First-principles data

reaction MoH2Cp2* → MoHCp2* + H* on Mo(110) by RPBE//rev-vdW-DF2 (remark: this method puts whole depositions too far uphill; an adsorbate's ring lies on the surface, and has nearly left its metal) → ΔE$_{rxn}$ (species adsorbed separately) -0.21 eV
CCCHCHCO adsorbed on Ir(100) by rev-vdW-DF2 (remark: this method missed its lab check) → formation energy referenced to gas-phase CH$_{4}$, H$_{2}$O and H$_{2}$ 4.98 eV
amorphous Ga2O3, Ga atom (bonded to 5 O; 2.10 Å from the defect) at an O vacancy (charge +2; the missing O was bonded to 4 Ga; nearest metals Ga at 2.1 Å, Ga at 2.1 Å, Ga at 2.3 Å, Ga at 2.4 Å and Ga at 3.1 Å) by HSE06 on r2SCAN geometries (remark: such values missed their lab check; a learned potential made the glass) → C_Q(⁷¹Ga) 19.3 MHz
a C vacancy near the interface of SiO2 on 4H-SiC(1-100), 0.2 Å into the 4H-SiC from interface 2, at a site bonded to 1 O + 3 Si, Fermi level at the VBM of 4H-SiC, against graphite by HSE06 (remark: one site in one model; the defect moves or rebonds away from this site; not checked against measurements) → E$_{form}$(q = +2) -2.93 eV
α-quartz silicon dioxide, fluorine interstitial adjacent to aluminum replacing silicon, in its lowest form at each charge by HSEsol (remark: the pair may not be bound; not checked against measurements) → lowest principal value of the elastic dipole tensor for q = -2, E$_{F}$ = E$_{VBM}$ (positive = expansive) 4.9 eV, intermediate principal value of the elastic dipole tensor (positive = expansive) for charge state -2, Fermi level at the VBM 6.8 eV, maximum principal elastic dipole, charge -2, E$_{F}$ − E$_{VBM}$ = 0 (positive for expansion) 11.6 eV
self-trapped holes (a peroxide at charge +2) in amorphous In-Ga-Zn oxide (In:Ga:Zn = 2:3:1), on atoms within a few Å of an O site at the top of the valence band, originally bonded to Ga at 1.90 Å, Zn at 1.96 Å, In at 2.09 Å by HISS (remark: a learned potential made the glass; not checked against measurements, and a related check on crystals missed; a single hole may be bound too weakly; one site in one model) → (2+/1+) double donor level below the conduction band 1.61 eV, (2+/1+) double donor level above the valence band 2.14 eV
zinc blende gallium(III) phosphide, chromium replacing gallium, charge -1, 4 unpaired electrons, no free-carrier scattering by r2SCAN + T-matrix and Boltzmann transport (remark: this method missed its lab check on dopants that give free carriers; the defect's scattering is probably a little low; leaves out scattering by the defect's spin or reorientation; rough, as its electronic state depends on the k-points) → concentration of defects at which the phonon thermal conductivity at 300 K falls by 10% 5e+17 per cm³, concentration of defects at which the phonon thermal conductivity at 300 K falls by 50% 1.1e+19 per cm³
GaSb (space group F-43m), recoiling Ga atom, bonded to 4 Sb, 144-atom cell at 0 K, kicked about 3° off [111], 3° from pointing at a bonded neighbour, on a line that passes 0.1 Å from the Sb atom 2.6 Å ahead, one trajectory after a recoil of 14.3 eV by r2SCAN molecular dynamics (remark: the pseudopotentials are a few % off in the closest collision) → E$_{kin}$ of the PKA at 655.37 fs 0.20 eV, E$_{kin}$ of the PKA at 977.87 fs 0.00 eV
first intermediate in the aqueous cleavage of the Si-O bond of Si(CH3)(OH)2-OSiH3 (a cluster model of a low-k organosilicate) by water, 2 further explicit waters, in pure water, associative path; at this point: adduct by ωB97M-V/SMD//B3LYP-D4 → Si-O WBO (bond to leaving group) 0.52, IAO net charge q(Si) of the central atom 1.78 e, charge of the departing O atom in the intrinsic atomic orbital basis -1.04 e
initially bare amorphous Al2O3, after replacing 5.4 O per nm² by 2 Cl each, 1.11 nm² cell by r2SCAN+rVV10 (remark: a rebuilt layer, which a real surface needn't reach; from a provisional projection; one patch of a glass that a learned potential made) → ICOHP before modification, averaged over the intact back bonds between O and lifted surface Al bound to 3 added Cl -6.84 eV, bond-averaged ICOHP after modification between a lifted surface Al bound to 3 added Cl and the O neighbours to which it is still back-bonded -5.08 eV
hydroxylated monoclinic ZrO2(-111), with 4.5 bridging OH per nm², ordered monolayer of the aminosilane C12H29NSi (O-H* + R-SiMe2(NMe2) → O-SiMe2R* + HNMe2, R = octyl), 2.25 molecules per nm², 1 per cell by BEEF-vdW on rev-vdW-DF2 geometries (remark: this kind of calculation missed its lab check; such changes were mostly too negative; includes a rearrangement of the surface) → coating-induced vacuum level shift without band bending 0.18 eV
wurtzite ZnO (space group P63mc), C on O's site, charge +3, 1 unpaired electron, C relaxed off the site, like an interstitial beside a vacancy, no free-carrier scattering, 1e20 defects/cm³, averaged over directions by HSE06 (partly with r2SCAN force constants) + T-matrix and Boltzmann transport (remark: the same calculation in r2SCAN missed its lab check on dopants that give free carriers; the defect's scattering is probably a little low; leaves out scattering by the defect's spin or reorientation; rough, as an atom is too loosely held to be harmonic) → relative reduction in κ$_{ph}$ (300 K) 74 %, additional thermal resistivity at 300 K 53 m K/kW